DFT results

With DFT-PBE, we obtain for a (11-20)-oriented surface of trigonal O3ScY [P3m1] (7.1 Å slab) a calculated smallest direct gap of 3.124 eV.
Calculations on CoCu3 [Cmcm] with DFT-PBEsol yield a net magnetic moment of 0.39 μB per atom.